First-principles data

## Ni2Si (Pnma, orthorhombic), He bound to the Ni vacancy, energetically most favorable Ni site
DFT-r2SCAN results
remark: not checked against measurements; includes the vacancy's move to another kind of site
common logarithm of the vacancy content per matrix atom that puts half of the He in He–vacancy complexes at 100 °C: -40.5
common logarithm of the vacancy content per matrix atom that puts half of the He in He–vacancy complexes at 400 °C: -22.7
common logarithm of the vacancy content per matrix atom that puts half of the He in He–vacancy complexes at 800 °C: -14.5

## Co (P63/mmc), He trapped at a vacancy, ferromagnetic
r2SCAN on rescaled RPBE geometries results
remark: not checked against measurements; this functional tends to overestimate metals' moments
common logarithm of the vacancy content per matrix atom that puts half of the He in He–vacancy complexes at 100 °C: -31.2
common logarithm of the vacancy content per matrix atom that puts half of the He in He–vacancy complexes at 400 °C: -17.1
common logarithm of the vacancy content per matrix atom that puts half of the He in He–vacancy complexes at 800 °C: -10.6

## IrSi (Pnma, orthorhombic), He bound to the Ir vacancy
r2SCAN+rVV10 on rescaled r2SCAN geometries results
remark: not checked against measurements
common logarithm of the vacancy content per matrix atom that puts half of the He in He–vacancy complexes at 100 °C: -26.9
common logarithm of the vacancy content per matrix atom that puts half of the He in He–vacancy complexes at 400 °C: -15.2
common logarithm of the vacancy content per matrix atom that puts half of the He in He–vacancy complexes at 800 °C: -9.8